At the r2SCAN meta-GGA level, the (11-20) surface of La2SSe2 (P-6m2) (7.0 Å film) shows an ionization energy of 3.64 eV.
At the DFT (PBEsol) level, neutral aluminum on the indium site in InAl3N4 (Pm-3m) (32-atom cell) shows a mean outward shift of the defect site's first shell of neighbours of -0.113 Å and a largest shift of a host atom of 0.113 Å.
According to DFT (PBEsol), a neutral arsenic monovacancy (next to 3 Ga and 1 In) in Ga2In3PAs4 (Cm) (30-atom cell) has a mean outward shift of the defect site's first shell of neighbours of -0.179 Å and a largest shift of a host atom of 0.675 Å.
According to r2SCAN+SOC, a Cd2Th(11-20) slab (P6/mmm) (15.1 Å film) (remark: doubtful: it includes the strain energy of another functional's geometry) has a surface energy of 1.07 J/m2.